* CrS2Tl [R-3m]: r2SCANh energy of formation -0.9 eV per atom
* Be5Ga4B6S20 [I-4]: HSEsol energy of formation -0.8 eV per atom
* double perovskite Ba2InO6Sb, treated as non-magnetic: DFT (r2SCAN) energy of formation -2.4 eV per atom
* FeK2NaO3 [Cmme]: DFT (r2SCAN) energy of formation -1.7 eV per atom
* H2SO4 [C2/c]: DFT (r2SCAN) energy of formation -1.2 eV per atom [experiment: H2SO4 (phase not stated): formation enthalpy = -193.1 kcal/mol (from rhombic sulfur and gaseous elements)]
* Ba2FeO4 [C2/m]: DFT (r2SCAN) energy of formation -2.3 eV per atom
* Li6O17Tc4 [P1], treated as non-magnetic: DFT (r2SCAN) energy of formation -1.8 eV per atom
* LaMn4Ni3O12 [Im-3]: DFT (r2SCAN) energy of formation -2.0 eV per atom
* HfCl2 [Pnma]: r2SCAN+D3 energy of formation -1.8 eV per atom
* manganese(III) oxide [Pmmn]: r2SCAN+U energy of formation -1.9 eV per atom [experiment: Mn2O3 (Sc2O3 type, Ia-3): formation enthalpy = -228.7 kcal/mol (298 K)]
* VMoCl6 [R-3]: r2SCAN+U+rVV10 energy of formation -1.3 eV per atom
* HfSeS [R3m]: DFT (PBE) energy of formation -1.5 eV per atom
* AgClO2Pb [Cmcm]: hybrid DFT (HSE06) energy of formation -0.5 eV per atom
* Y5Mo2O12 [C2/m]: r2SCAN+U energy of formation -3.3 eV per atom
* Cl6CrW [R3]: r2SCAN+U energy of formation -1.1 eV per atom
* GeO6TeTl2 [R3]: r2SCAN+rVV10 energy of formation -1.3 eV per atom